Computed values

## 4H-SiC–a-Si0.9Ta0.1O1.76N0.2 interface
r2SCAN with hybrid band edges results
remark: a learned potential made the glass; this method failed a lab check: barrier for electrons
electron barrier: 2.54 eV

## Co2Si contact on Si(111), with segregated S
r2SCAN with HSE06 band edges results
remark: this method failed its lab check
electron barrier: 0.62 eV
hole barrier: 0.50 eV

## interfacial Se occupying an Ge-or-Si site in the CoSi2(001)/Si0.5Ge0.5(001) contact, 1.62×10¹⁴/cm²
hybrid DFT (HSE06) results
remark: a lone dopant may differ; an idealized interface; the same calculation in r2SCAN failed its lab check
electron barrier: 0.64 eV
hole barrier: 0.29 eV

## Hf2Au contact on AlSb(001)
r2SCAN with HSE06 band edges results
remark: this method failed its lab check
electron barrier: 0.88 eV
hole barrier: 0.69 eV

## P63/mmc C(0001) on R-3m CuInO2(01-12)
r2SCAN+rVV10 with HSE06 band edges results
remark: this method failed a lab check: a barrier's change between two metals on one substrate
electron barrier: 0.75 eV
hole barrier: 0.93 eV

## I4/mcm CuAl2(110) on Cmc21 Cs2S3(110)
r2SCAN+rVV10 with HSE06 band edges results
remark: this method failed a lab check: a barrier's change between two metals on one substrate
electron barrier: 1.91 eV
hole barrier: 0.51 eV

## NiB contact on F-terminated diamond(110)
r2SCAN with HSE06 band edges results
remark: this method failed its lab check
electron barrier: 1.07 eV
hole barrier: 4.23 eV

## Ru(0001)/CaMoO4(001) (scheelite type) interface
r2SCAN+rVV10 with HSE06 band edges results
electron barrier: 0.90 eV

## cubic CoAl(110) contact on cubic GaAs(110)
r2SCAN+rVV10 with HSE06 band edges results
remark: this method failed a lab check: a barrier's change between two metals on one substrate
electron barrier: 0.28 eV
hole barrier: 1.02 eV
expt.: CoAl on GaAs: Schottky barrier for electrons = 0.76 eV (n-type)

## Gd3Si5 contact on Si(110), with segregated Mg
r2SCAN with HSE06 band edges results
remark: this method failed its lab check; 4f levels left out
electron barrier: 0.44 eV
hole barrier: 0.68 eV

## Pt2Si on Si(110)
r2SCAN with HSE06 band edges results
remark: this method failed its lab check
electron barrier: 0.72 eV
hole barrier: 0.40 eV
expt.: Pt2Si on Si: Schottky barrier for electrons = 0.78 eV (n-type, highest reported value)

## Cmcm Fe3Al2Si4(001) on Pnma MoO3(100)
r2SCAN+rVV10 with HSE06 band edges results
remark: this method failed a lab check: a barrier's change between two metals on one substrate
electron barrier: 0.29 eV
hole barrier: 2.91 eV

## cubic FeCo(110) contact on cubic BP(110)
r2SCAN+rVV10 with HSE06 band edges results
remark: this method failed a lab check: a barrier's change between two metals on one substrate
electron barrier: 1.12 eV
hole barrier: 0.83 eV

## In(001)/1L-SnO
r2SCAN+rVV10 with HSE06 band edges results
remark: this method failed a lab check: a barrier's change between two contacts, against spectra
electron barrier: 1.639 eV
hole barrier: 2.349 eV

## Pnma NiSi(001) on Pca21 HfO2(100)
r2SCAN+rVV10 with HSE06 band edges results
remark: this method failed a lab check: a barrier's change between two metals on one substrate
electron barrier: 1.48 eV
hole barrier: 4.56 eV

## Pt(111)/SiO2(110) (rutile structure) interface
r2SCAN+rVV10 with HSE06 band edges results
electron barrier: 4.48 eV
expt.: Pt on SiO2 (amorphous): Schottky barrier for electrons = 4.18 eV (film, 298 K, photoemission)

## Ta2Si contact on Si(100), with segregated Ga
r2SCAN with HSE06 band edges results
remark: this method failed its lab check
electron barrier: 0.42 eV
hole barrier: 0.70 eV

## Pd(001) on HfO2(−111) (baddeleyite structure)
r2SCAN+rVV10 with HSE06 band edges results
electron barrier: 2.60 eV

## W(110) on Y2SiO5(−111) (X2 oxyorthosilicate structure)
r2SCAN+rVV10 with HSE06 band edges results
electron barrier: 2.22 eV

## 4H-SiC–a-AlSmO3 interface
r2SCAN with hybrid band edges results
remark: a learned potential made the glass; this method failed a lab check: barrier for electrons; 4f levels left out
electron barrier: 0.73 eV

## W(110) on TeO2(100) (paratellurite structure)
r2SCAN+rVV10 with HSE06 band edges results
remark: the interface didn't stay intact
electron barrier: 1.65 eV

## Ti5Si3 contact on Si(110), with segregated Er
r2SCAN with HSE06 band edges results
remark: this method failed its lab check; 4f levels left out
electron barrier: 0.23 eV
hole barrier: 0.89 eV

## Cu3Se2 contact on SiGe(100)
r2SCAN with HSE06 band edges results
remark: this method failed its lab check
electron barrier: 0.87 eV
hole barrier: 0.16 eV

## cubic ZrN(100) contact on rhombohedral YOF(0001)
r2SCAN+rVV10 with HSE06 band edges results
remark: this method failed a lab check: a barrier's change between two metals on one substrate
electron barrier: 1.00 eV
hole barrier: 5.66 eV

## GaN–a-Hf0.8Y0.2O1.38N0.35 interface
r2SCAN with hybrid band edges results
remark: a learned potential made the glass; this method failed a lab check: barrier for electrons
electron barrier: 1.433 eV

## Si–a-Be0.5Si0.5O1.29N0.14 interface
r2SCAN with hybrid band edges results
remark: a learned potential made the glass; this method failed its lab check
electron barrier: 2.54 eV
hole barrier: 4.624 eV

## monolayer SnO on Cu(111)
r2SCAN+rVV10 with HSE06 band edges results
remark: this method failed a lab check: a barrier's change between two contacts, against spectra
electron barrier: 1.481 eV
hole barrier: 2.508 eV

## Fm-3m TaN(100) on P4mm BaTiO3(100)
r2SCAN+rVV10 with HSE06 band edges results
remark: this method failed a lab check: a barrier's change between two metals on one substrate
electron barrier: 0.00 eV
hole barrier: 3.28 eV

## hexagonal La(0001) contact on monoclinic HfO2(10-1)
r2SCAN+rVV10 with HSE06 band edges results
remark: this method failed a lab check: a barrier's change between two metals on one substrate
electron barrier: 1.08 eV
hole barrier: 4.58 eV

## cubic Rh(100) contact on tetragonal TlAlF4(001)
r2SCAN+rVV10 with HSE06 band edges results
remark: this method failed a lab check: a barrier's change between two metals on one substrate
electron barrier: 2.58 eV
hole barrier: 2.69 eV

## Er3Si5(0001) contact on Si(111)
DFT (r2SCAN) results
remark: an idealized interface; this method failed its lab check
electron barrier: 0.10 eV
hole barrier: 0.68 eV

## TiTe2/1L-SnSe
r2SCAN+rVV10 with HSE06 band edges results
remark: this method failed a lab check: a barrier's change between two contacts, against spectra
electron barrier: 1.405 eV
hole barrier: 0.14 eV